## ZrAg4, (110) thin film, ≈14-Å-thick layer, film plane {210} in the underlying cubic frame, outermost Ag exchanged for Au
MVS results
electronic DOS in a window of about ±0.2 eV centered on the Fermi energy: 0.408 states/eV per atom

## Ti2CSb [P6_3/mmc]
HSE06 hybrid DFT results
electronic DOS in a window of about ±0.2 eV centered on the Fermi energy: 0.553 states/eV per atom

## Rb2MnCu2Te4, (110) thin film, approximately 8 Å thick, indexed in the unit cell of the ordered structure
SOGGA results
remark: doubtful
electronic DOS in a window of about ±0.2 eV centered on the Fermi energy: 0.251 states/eV per atom
spin polarization P close to the Fermi level: 64.73 %

## RhCo [P4/mmm], (101) surface, 10.5 Å film
HISS results
electronic DOS in a window of about ±0.2 eV centered on the Fermi energy: 0.391 states/eV per atom
spin polarization P close to the Fermi level: -45.55 %
maximum local spin moment: 2.481 Bohr magnetons

## CuAl8, (100) thin film, ≈8-Å-thick layer, film plane {110} in the underlying cubic frame, outermost Al exchanged for Ga
BEEF-vdW results
remark: doubtful
electronic DOS in a window of about ±0.2 eV centered on the Fermi energy: 0.357 states/eV per atom

## Mg3Y3IrZn2(10-10) [P-62m], 6.2 Å thick
optB88-vdW results
electronic DOS in a window of about ±0.2 eV centered on the Fermi energy: 1.063 states/eV per atom

## MnRh2Al3(101) [P4/mmm], 11.2 Å thick
r2SCAN meta-GGA results
electronic DOS in a window of about ±0.2 eV centered on the Fermi energy: 0.378 states/eV per atom
spin polarization P close to the Fermi level: -11.33 %
maximum local spin moment: 3.735 Bohr magnetons

## Sc2RuCo [Fm-3m], (110) surface, 4.4 Å film
DFT (PBEsol) results
electronic DOS in a window of about ±0.2 eV centered on the Fermi energy: 1.466 states/eV per atom
spin polarization P close to the Fermi level: -53.65 %
maximum local spin moment: 0.697 Bohr magnetons

## Ag5Cu3(100) [C2/m], 9.0 Å thick
r2SCAN meta-GGA results
electronic DOS in a window of about ±0.2 eV centered on the Fermi energy: 0.296 states/eV per atom

## D022 VAl3 [I4/mmm], (100) surface, 7.5 Å film
DFT-LDA results
electronic DOS in a window of about ±0.2 eV centered on the Fermi energy: 0.717 states/eV per atom
spin polarization P close to the Fermi level: -0.83 %
maximum local spin moment: 0.716 Bohr magnetons

## DyCuAs2 [P4/nmm]
BEEF-vdW results
remark: doubtful
electronic DOS in a window of about ±0.2 eV centered on the Fermi energy: 0.948 states/eV per atom

## CoPd(10-11) [R-3m], 9.1 Å thick
DFT-LDA results
electronic DOS in a window of about ±0.2 eV centered on the Fermi energy: 1.126 states/eV per atom
spin polarization P close to the Fermi level: -57.71 %
maximum local spin moment: 1.909 Bohr magnetons